According to r²SCAN with HSE06 band edges, Cd at the Zn position (Cd_Zn) in cubic MgZn7Se8 in F-43m (chemically ordered alloy, 4b site, 4 Se neighbors, mean bond length 2.47 Å) has an only stable charge state q of 0.00 e.

According to r²SCAN+rVV10 with HSE06 band edges, an Ar interstitial defect (Ar_i) in monoclinic BiSbTe3 in P2/m (chemically ordered alloy) (remark: a lower state may be missing; this method missed its lab check) has an only stable charge state q of 0.00 e.

According to r²SCAN with HSE06 band edges, Gd at the Al position (Gd_Al) in luzonite Ga3AlAs4 (chemically ordered alloy) has an only stable charge state q of 0.00 e.

According to HSE06 hybrid DFT, As at the P position (As_P) in cubic Ga3AlP4 in P-43m (chemically ordered alloy) has an only stable charge state q of 0.00 e.

According to HSE06 hybrid DFT, a Pt interstitial defect (Pt_i) in 3R-molybdenum disulfide (remark: a lower state may be missing; a further charge may be stable; this method missed its lab check) has an only stable charge state q of 0.00 e.

At the DD-RSH-CAM level, Bi at the As position (Bi_As) in cubic boron arsenide shows an only stable charge state q of 0.00 e.

At the HSE06 hybrid DFT level, Y at the Ga position (Y_Ga) in cubic Ga7AlAs8 in F-43m (ordered alloy, 24g Wyckoff site, 4-fold As coordination, average bond length 2.46 Å) shows an only stable charge state q of 0.00 e.